Computed values

Pca2_1 HfO₂ (011) slab in vacuum (8 cation layers), polar along c, added NH₂⁻/H⁺ ion pairs at 1 per 37 Å² cell, anion on the positive face and cation on the negative
functional: HSE06 on r²SCAN+rVV10 geometries
remark: not checked against measurements; rough, as the bare film leaves this phase
energy change from the bare film (per pair of charges put on the faces, taking up NH3, negative if favorable): -0.235 eV

free pair of neutral carbon and tellurium atoms, state: lowest found, energy reference: free atoms
functional: scalar-relativistic MP2
remark: not checked against measurements
interaction energy (0.45 Å apart): 909.2 eV
interaction energy (0.5 Å apart): 680.4 eV
interaction energy (0.6 Å apart): 389.1 eV
interaction energy (0.7 Å apart): 231.9 eV
interaction energy (0.8 Å apart): 144.4 eV
interaction energy (0.9 Å apart): 92.95 eV

a 5-atom Pd cluster on W(110), lowest form found, unreacted with the surface
functional: DFT (PBEsol)
remark: the same calculation in r2SCAN+rVV10 missed its lab check
binding energy per atom against isolated adatoms (positive if bound): 0.14 eV
energy to detach one atom as an isolated adatom: 0.21 eV
energy per atom relative to the bulk metal: -0.72 eV
binding energy per atom against free atoms (positive if bound): 5.17 eV
energy to split into adsorbed clusters of 3 and 2 atoms: 0.29 eV

pristine Mo(110), reaction benzaldehyde → C7H5O* + H* (by C-H scission), surface cell area 1.12 nm², p = 10 Pa
functional: transition-state theory on rev-vdW-DF2//r²SCAN+rVV10
remark: this method missed its lab check on sticking probabilities
Arrhenius activation energy of the reaction from the adsorbed state (250 °C): 0.54 eV
log10 of the rate constant of the reaction from the adsorbed state in s⁻¹ (250 °C): 7.9
log10 of the reverse rate constant in s⁻¹ (250 °C): 5.0
log10 of the reaction probability per collision (250 °C): 0.0